Computed values

Calculations on cobalt on the magnesium site (Co(Mg)) in AuMgNNi₂ in #123 (substituted fraction x = 1/6) with r²SCAN yield a lattice constant a of 3.812 Å, a lattice constant c of 4.079 Å, a ⟨d⟩ from the doped site to its 2 NNs of 1.880 Å and a lattice volume change on a per-atom basis of -1.306 %.